dielectric-dependent PBE0 predicts that a 4H-SiC channel with an a-Si0.9Al0.1O1.95 dielectric (remark: a learned potential made the glass) has a calculated Eg,ins of 9.319 eV.
dielectric-dependent PBE0 gives a GaN channel with an a-Sc0.6Ti0.4O1.24N0.31 dielectric (remark: a learned potential made the glass) a calculated Eg,ins of 4.018 eV.